First-principles data

CaLaN in P3m1 was studied in r²SCAN+rVV10, where its average QTAIM charge of N equals -1.86 e.
IrAg3Cl6F2 in C2/m, #12 was studied in r2SCAN, where its number of 2p electrons per fluorine atom in filled states equals 5.7 and its F 2p-band center vs. E$_{F}$ (occupied states) equals -3.99 eV.
tetragonal BaMgRh in P4/nmm was studied in r2SCAN, where its CIE L* equals 78, its a* value equals 3, its color parameter b* equals 1 and its metric chroma C*$_{ab}$ equals 3.
orthorhombic Na$_{2}$MgCoF$_{7}$ in Imma was studied in r²SCAN+U, where its DOS effective mass m$_{d}$* of the conduction band equals 36 m_0, its effective density of states for electrons at room temperature equals 5.4e+21 cm^-3, its energy difference from the first conduction band to the next with the same spin equals 0.10 eV, its hole effective mass equals 37 m_0, its valence-band density-of-states effective mass equals 27 m_0 and its effective DOS N$_{v}$ (T = 300 K) equals 3.6e+21 cm^-3.
Within r2SCAN, rhombohedral Sc$_{4}$Ir$_{2}$Cu in R$\bar{3}$m is found to have a partial DOS of Sc 3d states at E$_{F}$ per eV and Sc atom of 0.65, a partial DOS of Ir 5d states at E$_{F}$ per eV and Ir atom of 0.13 and a partial DOS of Cu 3d states at E$_{F}$ per eV and Cu atom of 0.095.
Within r²SCAN+rVV10 shifted to the HSE06 gap, tetragonal FrLiZnPo$_{2}$ in I$\bar{4}$m2 is found to have a refractive index extrapolated to infinite wavelength of 2.65, an electronic contribution to the dielectric constant of 7.04, a real refractive index (589 nm) of 2.96, a long-wavelength birefringence of 0.055, an optical anisotropy Δn (589 nm) of 0.137 and a direct optical absorption onset E$_{onset}$ at 1 μm⁻¹ of 1.41 eV.
Rb2KNpF8 in I-4m2 was studied in HSE06, where its calculated E$_{g}$ (direct) equals 3.38 eV.
tetragonal ordered SrPt$_{2}$In$_{0.5}$Al$_{1.5}$ in P$\bar{4}$m2 was studied in r2SCAN, where its N(E$_{F}$) equals 0.45 per eV per atom.
La2PtAu3Ga4 in P-4m2 was studied in r2SCAN, where its width of the energy range where the principal components of Re ε differ in sign equals 0.00 eV and its absorptive part ε$_{2}$ of the interband dielectric function averaged from 800 to 2500 nm equals 40.
Within r²SCAN+rVV10, monoclinic Y$_{3}$GeTe$_{2}$ in C2/m is found to have an enthalpy of formation of -1.5 eV/atom.
Within r2SCAN, thomsenolite (NaCaAlF$_{6}$·H$_{2}$O) is found to have a number of 2p electrons per fluorine atom in filled states of 5.7 and a DOS-weighted average of E − E$_{VBM}$ over occupied F 2p states of -1.82 eV.
InHf2Te4 in P2/m was studied in r²SCAN+rVV10, where its C$_{abs}$/V of a small sphere in water (400–700 nm) equals 14 μm²/μm³ and its C$_{abs}$/V of a small sphere in water (700–1350 nm) equals 4.3 μm²/μm³.
orthorhombic (NH$_{4}$)$_{2}$V(NH$_{3}$)Cl$_{5}$ in Pnma was studied in HSE06, where its calculated bandgap energy equals 3.0 eV.
orthorhombic FePtAl in Cmcm was studied in r2SCAN, where its imaginary part of the interband dielectric function at 3 eV equals 11 and its imaginary part of the interband dielectric function at 5 eV equals 7.5.
K2NpPuSe4 in P2/m was studied in HSE06, where its calculated bandgap energy equals 1.5 eV.
Within r²SCAN+rVV10, orthorhombic BaPd$_{2}$Sb in Pmmn is found to have an average Bader volume of Ba of 27.8 Å³, an average Bader volume of Pd of 22.2 Å³ and an average Bader volume of Sb of 28.7 Å³.
Within HSE06, Mn2TaSe4 in P-1 is found to have a calculated bandgap energy of 0.4 eV.
monoclinic Cu$_{2}$AgZn$_{2}$ in C2/m was studied in r2SCAN, where its N(E$_{F}$) equals 0.24 per eV per atom.
trigonal Y$_{2}$MnFeCl$_{2}$ in P3m1 was studied in r²SCAN+rVV10, where its reflectivity at 450 nm equals 33 %, its reflectivity at 550 nm equals 37 %, its reflectivity at 633 nm equals 34 % and its reflectivity at 650 nm equals 34 %.
Within r2SCAN, tetragonal Ti$_{2}$MnIr$_{2}$ZnAl$_{2}$ in P$\bar{4}$m2 is found to have a plasma frequency ω$_{p}$ of 2.90 eV, a root mean square (RMS) electron velocity on the Fermi surface of 3.81 ×10⁵ m/s, a resistivity–mean free path product (ρλ) of 23.5 ×10⁻¹⁶ Ω m², a minimum unscreened plasma frequency of 2.41 eV, a max. plasma freq. of 3.12 eV and a ρλ along the most favorable axis of 22.2 ×10⁻¹⁶ Ω m².
Within r2SCAN, monoclinic Sc$_{6}$HfZr$_{2}$ in C2/m is found to have an elastic stiffness constant C$_{46}$ of 6.0 GPa.
Within r2SCAN, orthorhombic Cu$_{3}$Al in Pmmm is found to have an elastic stiffness constant C$_{11}$ of 197 GPa, an elastic stiffness constant C$_{12}$ of 152 GPa, an elastic stiffness constant C$_{13}$ of 97.3 GPa, an elastic stiffness constant C$_{22}$ of 152 GPa, an elastic stiffness constant C$_{23}$ of 141 GPa and an elastic stiffness constant C$_{33}$ of 218 GPa.
BaInF5 in P212121 was studied in r2SCAN, where its number of 5p electrons per barium atom in filled states equals 5.9, its DOS-weighted average of E − E$_{VBM}$ over occupied Ba 5p states equals -8.29 eV, its number of 5s electrons per indium atom in filled states equals 0.4, its DOS-weighted average of E − E$_{VBM}$ over occupied In 5s states equals -4.11 eV, its number of 5p electrons per indium atom in filled states equals 0.5 and its DOS-weighted average of E − E$_{VBM}$ over occupied In 5p states equals -2.53 eV.
YMg11Zn in C2/m was studied in r2SCAN, where its unscreened free-carrier plasma energy ħω_p equals 4.60 eV, its lowest bare plasma energy over all polarisations equals 4.04 eV, its lowest plasmon excitation energy equals 11.08 eV, its localized surface plasmon resonance quality factor −ε$_{1}$/ε$_{2}$ at 633 nm equals 1.0, its solar absorptance α$_{s}$ (opaque) equals 22 % and its VLT (10 nm film) equals 17 %.
hexagonal CaRh$_{3}$GaGe in P$\bar{6}$m2 was studied in r2SCAN, where its plasma frequency ω$_{p}$ equals 5.56 eV, its root mean square (RMS) electron velocity on the Fermi surface equals 6.83 ×10⁵ m/s, its resistivity–mean free path product (ρλ) equals 11.9 ×10⁻¹⁶ Ω m², its minimum unscreened plasma frequency equals 3.03 eV, its max. plasma freq. equals 8.62 eV and its ρλ along the most favorable axis equals 5.30 ×10⁻¹⁶ Ω m².
Within r²SCAN+rVV10, AgBi2SnSe4 in P2/m is found to have a Sn 5s-band center vs. E$_{F}$ (occupied states) of -6.74 eV, a number of 5p electrons per tin atom in filled states of 1.9, a number of 4p electrons per selenium atom in filled states of 4.5 and a Se 4p-band center vs. E$_{F}$ (occupied states) of -3.95 eV.
Within r²SCAN + spin-orbit coupling, orthorhombic Sr$_{4}$SbBr$_{5}$ in Immm is found to have a magnitude of the valence-band spin splitting of 0.00 meV, an α (VB spin splitting) of 0.00 eV Å, a conduction-band spin splitting of 0.00 meV and a spin-splitting parameter α of the conduction band of 0.00 eV Å.
Within r²SCAN+rVV10, monoclinic La$_{4}$BiAs$_{2}$P in P2/m is found to have a calculated bandgap energy of 0.0 eV.
C5H6N3Br in P-1 was studied in r²SCAN+rVV10 shifted to the HSE06 gap, where its refractive index n at 29° from [100] (λ = 589 nm) equals 1.54, its 589 nm refractive index for polarization 40° off the c-axis equals 1.83 and its refractive index at 589 nm for light polarized at 17° to b equals 2.08.
Within r2SCAN, Ti6NbZn5 in Cmmm is found to have a closest Ti–Zn contact distance of 2.68 Å and a closest Ti–Nb contact distance of 2.73 Å.
Rb2Ba(SeO3)2 in R-3m was studied in r²SCAN+rVV10, where its mean atomic volume equals 27 Å³/atom.
Sr4WN4Cl2 in P21/m was studied in r2SCAN, where its mean atomic volume equals 22 Å³/atom.